monoclinic Ti<sub>3</sub>NbAs<sub>5</sub> (Cm) / r2SCAN+rVV10 / formation energy per atom: -0.9 eV per atom
tetragonal Cs<sub>2</sub>PbZnO<sub>4</sub> (I-4) / HSE06 / calculated energy band gap: 2.4 eV
orthorhombic GeSi (Pmma) / AFQMC on cohesion (with the RPA's size correction) / AFQMC cohesive energy: 4.40 eV per atom / fraction of the cohesive energy due to electron correlation: 41 %
LaNb2O6 (Pnma), (101) surface / r²SCAN / WF: 1.6 eV